Calculated properties

## HfMn2P2 (I4/mmm, no. 139)
PBEsol+SOC results
density of states within about 0.2 eV of the Fermi level: 0.715 states/eV per atom

## AlGaTe2 (P4/nmm, no. 129), -0.5% biaxial strain in the (001) plane
DFT-PBEsol results
remark: doubtful: the k-mesh, or the interpolation on it, may be too coarse
density of states within about 0.2 eV of the Fermi level: 0.422 states/eV per atom

## YScAu2Cd2 (P4/mmm, no. 123), +3% biaxial strain in the (110) plane, other dimensions held
DFT (LDA) results
density of states within about 0.2 eV of the Fermi level: 0.537 states/eV per atom

## ZrMnPd6 (P4/mmm, no. 123), on the lattice of TaMnPd6
DFT-r2SCAN results
density of states within about 0.2 eV of the Fermi level: 0.520 states/eV per atom
spin polarisation near the Fermi level: -7.09 %
shear modulus (Hill average): 73.67 GPa
Young's modulus (Hill average): 196.6 GPa
elastic constant C11: 311.6 GPa
elastic constant C12: 108.5 GPa

## MnIrCoPb (F-43m, no. 216), on the lattice of MnIrCoGe
DFT-PBEsol results
density of states within about 0.2 eV of the Fermi level: 0.323 states/eV per atom
mean Fermi velocity: 5.316 10⁵ m/s
spin polarisation near the Fermi level: 38.93 %
shear modulus (Hill average): 81.24 GPa
Young's modulus (Hill average): 228.0 GPa
elastic constant C11: 435.1 GPa

## RhPdP (P4/nmm, no. 129), on the lattice of RhPdAs
SCAN+rVV10 results
density of states within about 0.2 eV of the Fermi level: 0.181 states/eV per atom

## HfPd2In (P4/mmm, no. 123)
DFT-PBEsol results
density of states within about 0.2 eV of the Fermi level: 0.568 states/eV per atom
shear modulus (Hill average): 31.94 GPa
Young's modulus (Hill average): 89.72 GPa
elastic constant C11: 239.8 GPa
elastic constant C12: 97.09 GPa
elastic constant C13: 134.9 GPa

## Hf2FeIr (P4/mmm)
MN15-L results
density of states within about 0.2 eV of the Fermi level: 0.613 states/eV per atom
mean Fermi velocity: 4.523 10⁵ m/s
spin polarisation near the Fermi level: -16.91 %
largest spin moment on one atom: 2.468 μB

## Ba2Au2Zn (C2/m, no. 12)
DFT-HSE06 results
density of states within about 0.2 eV of the Fermi level: 0.582 states/eV per atom

## Cs2RbRhO6 (Fm-3m, no. 225), +1% biaxial strain in the (001) plane
DFT-r2SCAN results
remark: doubtful: the average over energy may be far from the value at the Fermi level itself, and can even change the other way
density of states within about 0.2 eV of the Fermi level: 1.289 states/eV per atom

## Pd8Ag (I4/mmm, no. 139)
DFT-PBEsol results
density of states within about 0.2 eV of the Fermi level: 1.795 states/eV per atom
shear modulus (Hill average): 56.76 GPa
Young's modulus (Hill average): 155.1 GPa
elastic constant C11: 289.0 GPa
elastic constant C12: 117.3 GPa
elastic constant C13: 172.2 GPa

## CoNiSi2 (Pmc21, no. 26), +0.5% biaxial strain in the (001) plane
DFT-PBEsol results
density of states within about 0.2 eV of the Fermi level: 0.337 states/eV per atom
energy relative to the unstrained cell: 0.550 meV/atom
mean in-plane stress, positive in tension: 1.470 GPa

## V2AlB2 (Cmmm), on the lattice of Mn2AlB2
PBEsol+SOC results
density of states within about 0.2 eV of the Fermi level: 0.868 states/eV per atom
largest spin moment on one atom: 0.180 μB
largest orbital moment on one atom, in size: 0.001 μB

## TiNb3CN3 (P3m1, no. 156), -1.2% uniaxial strain along [11-20]
DFT-r2SCAN results
density of states within about 0.2 eV of the Fermi level: 0.414 states/eV per atom
energy relative to the unstrained cell: 1.522 meV/atom
uniaxial stress, positive in tension: -3.631 GPa

## bcc Cu
DFT (LDA) results
density of states within about 0.2 eV of the Fermi level: 0.298 states/eV per atom
mean Fermi velocity: 11.08 10⁵ m/s
energy relative to the fcc structure: 35.93 meV/atom

## VS3 (Cmcm, no. 63), at 1 GPa
r²SCAN+D3(BJ) results
density of states within about 0.2 eV of the Fermi level: 0.313 states/eV per atom

## Ag3Sn (P63/mmc, no. 194), +1.6% biaxial strain in the (10-10) plane
DFT-PBEsol results
remark: doubtful
density of states within about 0.2 eV of the Fermi level: 0.272 states/eV per atom

## CdAg4As2 (R-3m, no. 166), on the lattice of MgAg4As2
MS-PBEl results
density of states within about 0.2 eV of the Fermi level: 0.213 states/eV per atom

## Sr2IrO4 (I4/mmm, no. 139)
LAK results
density of states within about 0.2 eV of the Fermi level: 0.513 states/eV per atom

## CoPtCu3Al3 (P4mm), on the lattice of CoPtNi3Al3
DFT-r2SCAN results
density of states within about 0.2 eV of the Fermi level: 0.242 states/eV per atom
spin polarisation near the Fermi level: 8.30 %
shear modulus (Hill average): 77.95 GPa
Young's modulus (Hill average): 208.7 GPa
elastic constant C11: 282.2 GPa
elastic constant C12: 165.8 GPa

## MgLi5 (P-62m, no. 189)
DFT (LDA) results
density of states within about 0.2 eV of the Fermi level: 0.456 states/eV per atom

## Ti4W5 (P-3m1, no. 164), -1% biaxial strain in the (10-10) plane
HSE03 results
density of states within about 0.2 eV of the Fermi level: 0.965 states/eV per atom
energy relative to the unstrained cell: 3.165 meV/atom
mean in-plane stress, positive in tension: -3.278 GPa

## W3Mo2Ru5 (P4/mmm, no. 123)
DFT-HSE06 results
density of states within about 0.2 eV of the Fermi level: 0.848 states/eV per atom

## CaLaGa4 (F-43m, no. 216)
mBEEF results
density of states within about 0.2 eV of the Fermi level: 0.534 states/eV per atom